Task: estimate the DFT-r2SCAN result for the recoil ejection of GeH2 from the surface of Si<sub>0.5</sub>Ge<sub>0.5</sub>(100)-(2×1):H surface (initially one H per dimer atom) with HCl added at a coverage of 1.6 nm⁻² (kick along the outward normal to the group GeH2 as a whole, which has 1 Ge-Ge and 1 Ge-Si bonds to the surface and whose Ge lies 1.82 Å below the highest atom, 1.22 nm² cell at 0 K).
Answer: length of its Ge-Ge bond to the surface (before the kick) 2.43 Å, length of its Ge-Si bond to the surface (before the kick) 2.39 Å, mean Ge-H bond length within the group (before the kick) 1.54 Å and total Bader charge of the group (before the kick) -0.07 e